Computed values

AMSET (on r2SCAN's bands) predicts that PtSiS3 in #12 (wavelength: 355, thickness: 2000, diameter: 50, bias: 3, gap: HSE06, bands: semilocal, electron mobility: 300) (remark: with an input set by hand) has a mobility of holes in the photodiode of 34.5 cm²/(V s). r2SCAN predicts that LiCu4Sn intermetallic in #216 has a shear modulus of 34 GPa and a Young's modulus of 93 GPa. r2SCAN+rVV10 gives SnPt2SiSe2 in #4 a shear modulus of 69 GPa and a Young's modulus of 176 GPa. r2SCAN+rVV10 gives the potassium indium selenide K5InSe4 in #11 an energy of formation of -1.25 eV/atom. DD-r2SCANH with spin-orbit coupling predicts that KTe2O6 in #166 has a calculated band gap of 2.22 eV. r2SCAN predicts that La4Rh3 intermetallic in #220 has a net moment of 0.00 μB/atom. r2SCAN+U predicts that the barium platinum titanium oxide Ba2PtTiO6 in #225 has a bulk modulus of 180 GPa. r2SCAN gives ScPo in Fm-3m a density of 7.52 g/cm³, an energy above competing phases of 116 meV/atom, a cohesive energy of 3.97 eV/atom and a states at Fermi level of 0.88 per eV per atom. r2SCAN+rVV10 predicts that the potassium sodium gold antimonide KNaAuSb in #59 has an energy of formation of -0.52 eV/atom. r2SCAN predicts that Ni2GaSi2 in P63/mmc has a shear modulus of 60.2 GPa and a Young's modulus of 159 GPa. r2SCAN predicts that the nickel hafnium sulfide NiHf2S4 in #227 has a volume of 19.0 Å³/atom. r2SCAN gives the manganese iron germanide MnFeGe2 in #4 a volume of 13.6 Å³/atom. r2SCAN gives CoNi2 intermetallic in #71 an energy of formation of -0.01 eV/atom. r2SCAN gives the potassium sodium lithium arsenide KNaLiAs in #160 a bulk modulus of 15 GPa. r2SCAN predicts that NiZn2Ga intermetallic in #194 has a volume of 13.7 Å³/atom. the bands' velocities (r2SCAN, with PBEsol's spin-orbit correction) predicts that RhPd2Sn4 intermetallic in #166 (spin-orbit: if heavy) has a plasma energy in r2SCAN, with any correction for spin-orbit coupling of 6.15 eV. r2SCAN+rVV10 gives O3-NaCoO2 in R-3m a volume of 9.2 Å³/atom. r2SCAN gives Pd6PH2 in #11 an energy of formation of -0.25 eV/atom. r2SCAN+rVV10 gives HgBa2SbO6 in #225 a calculated band gap of 0.00 eV. r2SCAN gives the calcium copper tin oxide CaCu2SnO4 in #12 a net moment of 0.00 μB/atom. r2SCAN+rVV10 predicts that Ca4SnTe5 in P4/nmm has a calculated band gap of 0.75 eV. r2SCAN+U gives the thallium vanadium oxide Tl3VO5 in #129 an energy of formation of -1.41 eV/atom. r2SCAN+D4 gives SbOF in #19 a shear modulus of 13 GPa and a Young's modulus of 31 GPa. r2SCAN predicts that AlCaAsO4 in #37 has a bulk modulus of 77 GPa.